With r2SCAN+rVV10, we obtain for the polar Pca2₁ phase of ZrO₂ with 12.5 cat.% La and 12.5 cat.% Ta (stress-free, one quasi-random Zr24La4Ta4O64 cell) (remark: the polar phase is strongly distorted) a mean atomic charge of La from Bader analysis of 2.16 e, a mean atomic charge of Zr from Bader analysis of 2.69 e, a mean atomic charge of Ta from Bader analysis of 3.01 e and a mean atomic charge of O from Bader analysis of -1.33 e.
With ωB97M(2) with measured sublimation enthalpies and rev-vdW-DF2's formation energy of the solid, we obtain for the net ALD reaction Mo(C₆H₆)₂(g) + 4 Si₂Cl₆(g) → MoSi₂(s) + 6 SiCl₄(g) + 2 C₆H₆(g) (remark: the same calculation in ωB97M-V missed its lab check) a reaction enthalpy at 298 K of -3.61 eV.
With HSE06 hybrid DFT, we obtain for hcp Zn (space group P63/mmc) (r2SCAN structure) a ⟨v_F⟩ of 17.7 ×10⁵ m/s.
Calculations on the transition state of the gas-phase ligand exchange Pt(CH3)3Cp + AlH3 → PtH(CH3)3 + AlH2Cp (singlet path, step 1 of 2) with ωB97X-D3(BJ) yield an imaginary-mode wavenumber (magnitude) of 200 cm⁻¹ and a net Hirshfeld charge on the first reactant moiety of 0.27 e.
Calculations on an isolated neutral Sc–Ba atom pair (lowest electronic state found, relative to the separate atoms) with scalar-relativistic LDA (remark: not checked against measurements) yield a V(r = 1.2 Å) of 79.63 eV, a V(r = 1.3 Å) of 54.39 eV, a V(r = 1.4 Å) of 37.54 eV, a V(r = 1.5 Å) of 25.44 eV, a V(r = 1.6 Å) of 17.07 eV and a V(r = 1.8 Å) of 7.204 eV.
With r2SCAN meta-GGA, we obtain for Sn_Al in wurtzite aluminum nitride (net spin 0 μB at charge +1 and 1 μB at charge 0) (remark: one charge is never the lowest (negative U); this method missed its lab check) a (+1/0) thermodynamic transition level above the valence band edge of 4.04 eV and a (+1/0) thermodynamic transition level below the conduction band edge of 0.86 eV.
With transition-state theory on rev-vdW-DF2//r2SCAN+rVV10, we obtain for the reaction BuSH → SBu* + H* (by S-H scission, opening one of the surface's Si-O bonds; BuSH = butanethiol) on amorphous SiO₂ with 4.1 × 10¹⁴ F atoms/cm² (1.45 nm² cell, gas at 10 Pa) (remark: this method missed its lab check on sticking probabilities; an unconfirmed saddle; one patch of a glass that a learned potential made; the slab has a lower form; with estimated vibrations) an Arrhenius activation energy E_a with the adsorbed state as initial state, T = 250 °C of 1.55 eV, a log10 k_fwd (k_fwd in s⁻¹, adsorbed reactant) at 250 °C of -2.5, a log10(k_−1/s⁻¹) for the reverse step at 250 °C of 2.0 and a log10(forward TOF / s⁻¹) at 250 °C, without the back reaction of -10.8.
Calculations on polar Pca2₁ ZrO₂ containing Y on 6.25% of cation sites together with compensating O-site vacancies on 1.56% of O sites ((111) film at -1% biaxial strain, one quasi-random Zr30Y2O63 cell, single domain, axis 1 the long one and 3 along the polarization as counted from fluorite) with DFT (PBEsol) (remark: not checked against measurements) yield a substrate-clamped piezoelectric constant d33,f in the out-of-plane direction of -2.54 pm/V.
Calculations on Pd on Pt's site beside a vacancy of Se in free-standing monolayer 1T-PtSe2 with HSE06 hybrid DFT (remark: not checked against measurements) yield an E_bind for neutral pair from neutral constituents (energy cost of separating the pair) of 0.33 eV.
Calculations on a Zn atom (neighbours O at 1.90, 1.94 and 2.00 Å; nearest metal Ga at 2.85 Å; 1.85 Å from the defect) with the most spin in its sphere at an O vacancy (charge +1; the missing O was bonded to 1 Ga and 3 Zn; nearest metals Zn at 1.8 Å, Zn at 1.8 Å, Zn at 2.1 Å, Ga at 2.7 Å and In at 3.5 Å) in amorphous indium gallium zinc oxide with an atomic ratio of In:Ga:Zn = 1:2:1 with r2SCAN meta-GGA (remark: not checked against measurements; a learned potential made the glass; it may ionize in a larger cell; the isotropic part lacks core polarization; this form is never the stable one in HSE06) yield a ⁶⁷Zn isotropic hyperfine parameter A_iso of 254 MHz, a ⁶⁷Zn HFC tensor principal value of least magnitude of 244 MHz, a principal value of A(⁶⁷Zn) with the second-largest magnitude of 248 MHz and a ⁶⁷Zn hyperfine coupling A_zz (largest-magnitude principal value) of 271 MHz.
Calculations on cyclo[C(CH2CH3)CH2CH2CH2CH] adsorbed on Ru/Si-terminated CsCl-type RuSi(110) with r2SCAN+rVV10//rev-vdW-DF2 (remark: the same calculation in rev-vdW-DF2 missed its lab check) yield an energy of adsorption (negative = exothermic) of -1.03 eV and a formation energy ΔE_f with respect to gaseous CH₄ and H₂ of 5.62 eV.
Calculations on the reaction Mo(C6H6)(CO)3(g) + O3(g) → Mo(s) + C6H6(g) + 3 CO2(g) with optB88-vdW//rev-vdW-DF2 (remark: this method missed its lab check, putting depositions too far uphill) yield a ΔE_elec of reaction of -8.52 eV, a Δ_rG at 200 °C, p_i = 1 bar for every gas of -9.59 eV, a Δ_rG at 300 °C, p_i = 1 bar for every gas of -9.82 eV and a Δ_rG at 400 °C, p_i = 1 bar for every gas of -10.05 eV.
Calculations on the reaction Si-CH3 + CH3OH → Si-OCH3 + CH4 of one molecule with one Si-CH3 bond in amorphous hydrogenated silicon carbonitride (a-SiCN:H) containing 39 at.% hydrogen (Si₃₆N₂₂C₂₈H₅₄ model) (at one 1.86 Å bond picked as typical, with the attacked Si bonded to 3 N and 1 C, and the leaving C to 3 H and 1 Si at angles of 109°, 112° and 113° to the bond, at the transition state) with r2SCAN+rVV10 (remark: the glass is a bond-switching model) yield an attacked-Si Bader charge of 3.04 e, a partial charge (Bader) on the leaving C of -0.59 e, a net atomic charge of the molecule's O from Bader analysis of -1.28 e and a partial charge (Bader) on the transferred H of 0.48 e.
With PBE0-D3(BJ)/SMD//B3LYP-D4 with 12 explicit outer waters, we obtain for the aqueous complexation reaction [Fe(H₂O)₆]2+ + C₃H₄N₂ = [Fe(C₃H₄N₂)(H₂O)₅]2+ + H₂O (ligand, in any protonation state: imidazole) (remark: the same calculation in ωB97M-V/SMD missed its lab check; the method's mean absolute error on like measurements is 2.2 log units) a base-10 logarithm of the binding constant K at 25 °C of 3.9.
Calculations on gas-phase cleavage of MoO₂Cl₂(AsH₃)⁺ into MoO₂Cl₂ and AsH₃ with charge retention on AsH₃ with ωB97M-V//ωB97X-D3(BJ) (remark: not checked against measurements) yield a ΔE_diss(0 K) of 0.69 eV.
Calculations on an isolated neutral B–Cl atom pair (lowest electronic state found, positive if the Cl end is positive) with scalar-relativistic r2SCAN yield a dipole moment function μ(R) at R = 0.7 Å of 0.40 D, a dipole moment function μ(R) at R = 0.8 Å of 4.75 D, a dipole moment function μ(R) at R = 0.9 Å of 4.90 D, a dipole moment function μ(R) at R = 1 Å of 4.84 D, a dipole moment function μ(R) at R = 1.1 Å of 4.71 D and a dipole moment function μ(R) at R = 1.2 Å of 4.48 D.
Calculations on a single Cu interstitial in bond-switching amorphous SiO₂ of ordinary density (charge -1, mean over cells' lowest sites) with r2SCAN meta-GGA (remark: the glass is a bond-switching model) yield a q_Bader(Cu) of 0.07 e and a spin moment of the whole cell (N↑ − N↓) of 0 Bohr magnetons.
Calculations on hydrogen diffusing interstitially in rhodium silicide (space group Pnma) with PBEsol on rescaled r2SCAN geometries (remark: not checked against measurements) yield a [010] migration barrier ΔE_mig without zero-point vibrational energy (ZPVE) of 0.51 eV and a diffusion barrier along [010] with r2SCAN zero-point correction of 0.55 eV.
Calculations on pyridine adsorbed on TiN(111), with a full layer of O in the places of the next N, and H on one O in three (coverage 1.08 per nm², intact) with rev-vdW-DF2 (remark: not checked against measurements; an idealized termination) yield an adsorption energy, defined as E(adsorbate/surface) − E(surface) − E(free adsorbate) of -0.78 eV.
Calculations on La-doped wurtzite Al₀.₆₇Sc₀.₃₃N with La on 16.7% of cation sites ((0001) film at -3% biaxial strain, one quasi-random Al24Sc16La8N48 cell, single domain) with DFT-LDA (remark: the same calculation in r2SCAN+rVV10 missed its lab check) yield a substrate-clamped piezoelectric constant d33,f in the out-of-plane direction of 7.52 pm/V.
With r2SCAN+rVV10, we obtain for the reaction SiH2(NEt2)2 → SiH2(NEt2)2* (between the inhibitors; SiH2(NEt2)2 = bis(diethylamino)silane) at a full inhibitor layer of (dimethylamino)trimethylsilane (bound by SiMe3(NMe2) → SiC5H14N* + ½ H2; 1.9 per nm²) on bare (0001) face of ruthenium (1.57 nm² cell) (remark: not checked against measurements; the inhibitors move aside, over an unknown barrier; the top may be a constrained point on the way into the layer) an apparent activation energy relative to the separated reactants of 0.07 eV and an activation barrier relative to the adsorbed state of 0.61 eV.
With r2SCAN ΔSCF on r2SCAN+rVV10 geometries, we obtain for a Si atom (bonded to 2 H, and to N of the surface) of intact adsorbed SiH2 on NH₂/NH-terminated β-Si₃N₄(0001) with 6.0 NH₂ nm⁻² and 6.0 NH nm⁻² (coverage 0.67 per nm²) (remark: not checked against measurements) a ΔBE(Si 2p3/2) vs. gas-phase SiH₂ (reference Si bonded to 2 H) of -5.08 eV, a ΔBE_initial(Si 2p3/2) vs. Si bonded to 2 H in SiH₂(g) of -2.95 eV and a final-state relaxation contribution to the Si 2p3/2 chemical shift from silicon bonded to 2 hydrogen atoms in the free SiH₂ molecule of -2.13 eV.
With PBEsol at r2SCAN's lattice, we obtain for a nearest-neighbor Y_Hf–Hᵢ pair in zircon-type hafnium silicate (charge 0, C1 symmetry, local vibrational mode: the 2nd highest of 4, a bend or wag of H across its bond to O) a harmonic wavenumber of 1157 cm⁻¹.
Calculations on gaseous SnCl(NH2)3 (name: triamidochlorotin) with ωB97X-D3(BJ) yield a Sn–Cl distance of 2.339 Å, a distance from central Sn to ligand N of 1.999 Å, a θ(Cl–Sn–N) of 109 degrees and an angle N-Sn-N of 110 degrees.
With harmonic transition-state theory on optB88-vdW//rev-vdW-DF2, we obtain for the decomposition of surface-bound CH₃C(C)NH₂ to surface-bound CH₃C(C)NH and hydrogen adatom on Rh(111) (remark: the same calculation in rev-vdW-DF2 missed its lab check on barriers) a 200 °C forward rate constant, log10(k/s⁻¹) of 4.3, a 300 °C forward rate constant, log10(k/s⁻¹) of 6.0, a 400 °C forward rate constant, log10(k/s⁻¹) of 7.2 and a log10 of the backward rate constant in site⁻¹ s⁻¹ at 300 °C and unit coverages of 5.5.
Calculations on an O atom (bonded to 1 In and 2 Ga at 1.85 to 2.10 Å) in a-InGaZnO₄ model prepared by cooling at 3 K/ps (defect-free, quenched sample 5) with LAK on r2SCAN geometries (remark: such values missed their lab check; a learned potential made the glass) yield a C_Q (e²qQ/h) of ¹⁷O of 2.93 MHz.
Calculations on Fᵢ in β-gallium oxide (space group C2/m) (in the lowest form on its migration path) with DFT (PBEsol) (remark: not checked against measurements) yield a relaxation volume at charge -1, Fermi level at the top of the valence band of 10.2 Å^3 and a V_rel (q = -1, E_F = CBM) of 2.9 Å^3.
With r2SCAN+rVV10, we obtain for O₂ adsorbed on fluorinated bixbyite Y₂O₃(111) with 3.1 bridging F per nm² (coverage 0.52 per nm², intact) (remark: not checked against measurements) an adsorption energy, defined as E(adsorbate/surface) − E(surface) − E(free adsorbate) of -0.27 eV.
Calculations on Zr₅Ge₃ (space group P6₃/mcm) (r2SCAN structure) with r2SCAN meta-GGA yield a ρ₀λ product along a (constant mean free path approximation) of 32.4 ×10⁻¹⁶ Ω m², a (ρ₀λ)_c, constant mean free path of 17.7 ×10⁻¹⁶ Ω m² and a resistivity × mean free path (constant MFP, based on direction-averaged conductivity) of 25.4 ×10⁻¹⁶ Ω m².
Calculations on rock salt-type Al₀.₆₇Sc₀.₃₃N:La (2.08% of cations) (stress-free, one quasi-random Al31Sc16LaN48 cell) with DFT (PBEsol) (remark: not checked against measurements) yield an a-axis lattice parameter of 4.249 Å.
Calculations on adsorbed CHC on the Ni/Si-terminated (111) surface of NiSi (1.16 nm² cell) with optB88-vdW//rev-vdW-DF2 (remark: not checked against measurements; the surface itself rearranges; at best metastable in rev-vdW-DF2) yield an adlayer formation energy per adsorbate at 8.6/nm², with gaseous CH₄ and H₂ as reference states of 3.45 eV.
Calculations on a Cl atom (bonded to Si of the surface) of reacted ClF3 (split into Cl (on Si) and 3 × F (on Si)) on Si(100)-(2×1), with one Cl on each dimer atom (coverage 0.85 per nm²) with r2SCAN+rVV10 (remark: other products may be lower) yield a chlorine–silicon bond distance to the surface of 2.09 Å and a Δz above the uppermost heavy atom of the adsorbate-free surface of -1.5 Å.